DFT results

When the band of the O-C stretch of CH2 bonded to C and O (mixed with the rock of CH3 bonded to C; the 2nd highest in wavenumber of 3 such; one mode per cell) at the reacting site after the step O-H* + Hf(OEt)4 → O-Hf(OEt)3* + EtOH on α-cristobalite SiO2(101) with 4.9 single silanols per nm² (1.6 nm² cell) is calculated with GGA-PBEsol (remark: not checked against measurements; the product may have lower forms), the infrared intensity per cell for polarization perpendicular to the surface is 2.1 km/mol.
When the open step along [11-2] on the (111) surface of Ni [Fm-3m] (unreconstructed, one layer high, from the vicinal (465) surface with terraces 12.2 Å wide) is calculated with r2SCAN+rVV10 on rescaled PBEsol geometries (remark: such dipoles came out smaller than the few measured ones), the electric dipole moment of one repeat length of step (positive for work function change ΔΦ < 0) is 0.319 D.
We ran PBEsol on HSE06 geometries on a substitutional manganese impurity at the titanium site in rutile TiO₂ [P4₂/mnm] (charge -2, spin 5/2, about D2h symmetry, nucleus: O with 2 Ti at 1.86 to 1.87 Å and 1 Mn at 2.07 Å, 2.07 Å from the atom with the most spin, mean of 2 alike) and found that its ¹⁷O isotropic hyperfine coupling constant is -6.14 MHz, its ¹⁷O anisotropic HFCC A_aniso (A∥ = A_iso + 2A_aniso) is -0.14 MHz, its C_Q(¹⁷O) is -1.86 MHz and its N↑ − N↓ in the atom's Voronoi cell is 0.029 electrons.
We ran r2SCAN with half a core hole on an O atom (neighbours Ga at 1.79 Å (which has 4 O), Ga at 1.96 Å (5 O), Zn at 1.97 Å (4 O)) in amorphous gallium-zinc oxide (5:1 Ga:Zn) (pristine structure from quench run 8, 1 eV line broadening, absolute energy scale set by the measured peak of ZnO) (remark: not checked against measurements; a learned potential made the glass) and found that its O K-edge XANES peak height (absolute cross section, peak 1 of 3) is 1.26 Mb, its O K-edge absorption cross section at the 2nd of 3 peaks is 0.88 Mb and its O K-edge absorption cross section at the 3rd of 3 peaks is 0.81 Mb.
We ran transition-state theory on rev-vdW-DF2 with r2SCAN+rVV10's prefactor on a single P adatom on bare NiSi(010), in the setting Pnma, whose b is the shortest axis (remark: the same calculation in r2SCAN+rVV10 missed its lab check on barriers; probably depends on the cell's size; the thin slab distorts; the surface is metastable, as it has a lower form) and found that its hopping rate per path in the second easiest direction at 25 °C is 2.5e-07 s⁻¹, its hopping rate per path in the second easiest direction at 100 °C is 0.0020 s⁻¹, its hopping rate per path in the second easiest direction at 250 °C is 60 s⁻¹ and its hopping rate per path in the second easiest direction at 400 °C is 18000 s⁻¹.
When the reaction Se-Se + H2O → Se-OH + H-Se of one molecule with one Se-Se bond in amorphous As2Se3 (at one 2.36 Å bond picked for a low product, with the attacked Se bonded to 1 Se and 1 As, and the leaving Se to 1 Se and 1 As at an angle of 108° to the bond) is calculated with r2SCAN+rVV10 (remark: this method missed its lab check on reaction energies; a learned potential made the glass), the reaction free energy ΔG (T = 25 °C, p = 1 bar for each gas) is 1.28 eV, the reaction free energy ΔG (T = 400 °C, p = 1 bar for each gas) is 1.81 eV and the reaction free energy ΔG (T = 900 °C, p = 1 bar for each gas) is 2.46 eV.
When a shorted capacitor of polar (Pca21) Hf0.5Zr0.5O2 (001) between V-ended VN(111) electrodes (8 cation planes thick, ordered alloy, rock-salt VN strained to fit the film, abrupt single-domain model, polarization counted from cubic fluorite, polarized from bottom to top, with one O moved from the film's outermost layer into the electrode at the bottom interface, one per 79 Å², neutral cell, planes counted from the interface that the polarization points away from) is calculated with r2SCAN+rVV10 (remark: not checked against measurements; an electrode reconstructed; the defect may be spread over several sites), the average cation charge from Bader analysis in cation layer 1 is 2.36 e, the average cation charge from Bader analysis in cation layer 2 is 2.67 e, the average cation charge from Bader analysis in cation layer 3 is 2.67 e, the average cation charge from Bader analysis in cation layer 4 is 2.67 e, the average cation charge from Bader analysis in cation layer 5 is 2.67 e and the average cation charge from Bader analysis in cation layer 6 is 2.67 e.
When F on O's site next to Ge on Ga's site in beta-Ga2O3 [C2/m] (charge 0, on the O site with 3 Ga at 1.84 to 1.94 Å and the Ga site with 4 O at 1.84 to 1.87 Å, atom: Ga with 1 F at 1.84 Å and 5 O at 1.87 to 2.21 Å, 1.8 Å from the defect) is calculated with r2SCAN ΔSCF (remark: such values missed their lab check, which had only other elements), the Ga 2p binding energy shift with respect to the corresponding site in the pristine bulk is 0.20 eV, the Ga 2p core-level binding energy shift relative to the average over Ga sites in the perfect crystal is 0.15 eV, the initial-state component of the gallium 2p XPS chemical shift, referenced to the same crystallographic site in the defect-free host is 0.18 eV and the ΔE_B(Ga 2p) due to final-state effects (vs. the same site in the pristine host) is 0.02 eV.
When the complex formed by a substitutional oxygen impurity at the carbon site and a hydrogen interstitial defect in 4H-SiC [P6₃mc] (4H polytype, charge -1, on the C site with 4 Si at 1.89 Å, atom: Si with 1 H at 1.63 Å, 1 O at 1.70 Å and 3 C at 1.86 to 1.94 Å, 1.6 Å from the defect) is calculated with PBEsol ΔSCF on r2SCAN geometries (remark: such values missed their lab check; the frozen core may make Si's shifts 10 to 20% too large), the Si 2p binding energy shift with respect to the corresponding site in the pristine bulk is -0.02 eV and the Si 2p core-level binding energy shift relative to the average over Si sites in the perfect crystal is 0.00 eV.
When vacancy-assisted antimony migration in ZrSi₂ [Cmcm] (on Si's site, paired with a Si vacancy, axes c < a < b) is calculated with PBEsol on r2SCAN geometries (remark: the same calculation in r2SCAN missed its lab check), the extrinsic diffusion activation energy (fixed vacancy concentration) is 0.70 eV.
When a substitutional calcium impurity at the magnesium site in ordered Mg₀.₅Zn₀.₅O [Pmc2₁] (chemically ordered alloy) is calculated with r2SCAN meta-GGA, the unpaired electron count at charge +1 is 1 and the unpaired electron count at charge 0 is 0.0.
We ran DD-PBE0 on HSE06 geometries on the complex formed by a substitutional fluorine impurity at the oxygen site and a substitutional zirconium impurity at the yttrium site in cubic Y₂O₃ (charge -1, spin 1/2, on the Y site with 6 O at a mean 2.28 Å, about C1 symmetry, nucleus: Y with 5 O at 2.22 to 2.35 Å and 1 F at 2.31 Å, with the most spin) and found that its N↑ − N↓ in the atom's Voronoi cell is 0.202 electrons.
When an O atom (neighbours Zn at 1.94 Å (which has 4 O), Zn at 1.95 Å (3 O), Zn at 2.02 Å (4 O), Zn at 2.11 Å (4 O); 3.54 Å from the defect) at an O vacancy holding one H (charge -1; as H on metal; the missing O was bonded to 1 In and 3 Zn; nearest metals Zn at 1.9 Å, Zn at 2.0 Å, Zn at 2.1 Å, In at 2.6 Å and Zn at 3.1 Å) in amorphous In-Zn oxide (In:Zn = 1:5) is calculated with r2SCAN meta-GGA (remark: not checked against measurements; a learned potential made the glass; metals trap two of the electrons, and in HSE06 such forms are almost never as stable as charge +1; without the cell's charged background, about 0.2 eV higher per unit of positive charge; with the core hole its sign may differ), the initial-state O 1s binding energy relative to the average for oxygen in the defect-free film is -0.21 eV and the initial-state O 1s core-level binding energy shift relative to the same atom in the defect-free structure is 0.41 eV.
We ran r2SCAN meta-GGA on an O atom (bonded to 1 In, 1 Ga and 2 Zn; 3.45 Å from the defect) at an O vacancy with one H 4.2 Å away (charge -1; as H on metal; the missing O was bonded to 2 In and 2 Ga; the metals nearest to the vacant site are In at 1.6 Å, Zn at 1.8 Å, Ga at 1.9 Å, Ga at 3.1 Å and Ga at 3.6 Å) in In-Ga-Zn oxide (amorphous, 2:3:1 metal atomic ratio) (remark: not checked against measurements; a learned potential made the glass; it may ionize in a larger cell; metals trap two of the electrons, and in HSE06 such forms are almost never as stable as charge +1; without the cell's charged background, about 0.2 eV higher per unit of positive charge; with the core hole its sign may differ) and found that its initial-state O 1s binding energy relative to the average for oxygen in the defect-free film is 0.29 eV and its initial-state O 1s core-level binding energy shift relative to the same atom in the defect-free structure is -0.01 eV.
When an extra Mg atom in amorphous SrTiO3 (charge +2, mean over cells) is calculated with r2SCAN meta-GGA (remark: not checked against measurements; a learned potential made the glass), the energy barrier to migrate 10 Å from the most stable site is 2.13 eV.
We ran DD-PBE0 on HSE06 geometries on the complex formed by a substitutional lithium impurity at the gallium site and a substitutional phosphorus impurity at the nitrogen site in GaN (charge +1, spin 1/2, about C1 symmetry, nucleus: Li with 3 N at 1.88 to 2.00 Å, 1 P at 2.28 Å and 3 Ga at 2.49 to 2.72 Å, part of the defect, 2.28 Å from the atom with the most spin) (remark: this charge is never the stable one) and found that its isotropic hyperfine constant a(⁷Li) is 8.63 MHz, its anisotropic ⁷Li hyperfine constant b (A∥ = a + 2b) is 1.08 MHz, its ⁷Li quadrupolar coupling constant C_Q is -0.41 MHz and its N↑ − N↓ in the atom's Voronoi cell is 0.019 electrons.